DFT results

RbMnInI4 (P21/m, monoclinic)
functional: r²SCAN+U+rVV10
Curie Weiss temperature: -7.4 K

SrCr2(SeO3)4 (P2/m, monoclinic)
functional: r²SCAN+U
Curie Weiss temperature: -22 K

Ca2Fe2Si2N (C2/m, monoclinic)
functional: r2SCAN meta-GGA
Curie Weiss temperature: -933 K

VTeS (C2/m)
functional: r2SCAN meta-GGA
Curie Weiss temperature: 410 K

TlPbMnCl5 (C2/c)
functional: r²SCAN+U+rVV10
Curie Weiss temperature: -3.9 K

AcNiF6 (C2/m, monoclinic)
functional: r²SCAN+U
Curie Weiss temperature: 2.1 K

Rb3Zn2NiF9 (P-3m1, trigonal)
functional: r²SCAN+U
Curie Weiss temperature: -9.5 K